{"compound": "LiTl₂VO₄", "space_group": "Cmc2₁", "method": "r²SCAN", "E_hull [meV/atom]": 44, "E_coh [eV atom⁻¹]": 4.65, "density [g/cm³]": 6.64, "formation energy with SOC [eV atom⁻¹]": -1.887}
{"compound": "KNaB2Cl8", "space_group": "R-3", "method": "HSE06", "computed electronic band gap [eV]": 7.49}
{"compound": "Ba₂Pd₆AgSb", "space_group": "C2/m", "method": "r²SCAN", "computed fundamental gap including spin–orbit effects [eV]": 0.00}
{"compound": "SrPdCuGa", "space_group": "R3m", "method": "r²SCAN", "heat of formation [eV atom⁻¹]": -0.51}